DFT results

## H₄FeMnO₄ [No. 10]
rVV10 results
remark: not the ground state
mean distance d_avg of the 6 nearest atoms from the Mn site: 2.205 angstrom

## Mn₂NbMoO₈ [No. 6]
PBE results
mean distance d_avg of the 6 nearest atoms from the Mn site: 1.994 angstrom

## LuAg₂MnO₄ [No. 12]
PBE results
mean distance d_avg of the 6 nearest atoms from the Mn site: 2.066 angstrom